Calculated properties

1. B5 Hf3 Pb1 (space group #187): r²SCAN volume 12.6 Å³ per atom